With harmonic transition-state theory on r²SCAN+rVV10//rev-vdW-DF2, we obtain for TaBr5(ads) → TaBr4(ads) + Br(ads) on Al-terminated Al3Ta(110) at an Br precoverage of 7.2 nm⁻² (slab cell with a surface area of 1.4 nm²) (remark: the same calculation in rev-vdW-DF2 missed its lab check on clean surfaces' barriers; the layer has a lower arrangement that the search missed; the surface itself rearranges; the layer rearranges into a higher form than its reference, and a lower one may exist; may include a further rebuilding of the surface; only an estimate, as no saddle converged; may be too fast, as any rise to the separated fragments isn't counted) a log10 of the reactive sticking probability at 300 °C, assuming no blocking by the layer of -9.1. Calculations on the reaction Ni(Me-amd)2* → Ni(Me-amd)* + Me-amd* on Al/Ni-terminated NiAl(110) precovered with 2.4 Me-amd per nm² (1.64 nm² cell, Me-amd: N,N'-dimethylacetamidinate) with harmonic transition-state theory on RPBE//rev-vdW-DF2 (remark: the barrier may be far too high, as the path may not begin at the reactant's lowest pose; the saddle has no imaginary mode on a rigid slab; any barrier to entering the layer is left out; may be too fast, as any rise to the separated fragments isn't counted) yield a log10 of the reactive sticking probability at 300 °C, assuming no blocking by the layer of -41.1. With harmonic transition-state theory on optB88-vdW//rev-vdW-DF2, we obtain for the reaction Ru(chd)(CO)3* → Ru(cyclo[CH2CHCHCHCHCH])(CO)3* + H* on Al-terminated RuAl(100) precovered with 16.1 H per nm² (1.61 nm² cell, chd: 1,3-cyclohexadiene) (remark: the same calculation in rev-vdW-DF2 missed its lab check on clean surfaces' barriers; any barrier to entering the layer is left out; may be too fast, as any rise to the separated fragments isn't counted) a log10 of the reactive sticking probability at 300 °C, assuming no blocking by the layer of 0.0. Calculations on Cl loss from SiCl4* to give SiCl3* and Cl* on the Si-terminated (110) facet of Mo3Si already carrying 8.9 O adatoms per nm² (slab cell with a surface area of 1.35 nm²) with harmonic transition-state theory on RPBE//rev-vdW-DF2 (remark: the layer has a lower arrangement that the search missed; the layer rearranges into a higher form than its reference, and a lower one may exist) yield a log10 of the reactive sticking probability at 300 °C, assuming no blocking by the layer of -20.8.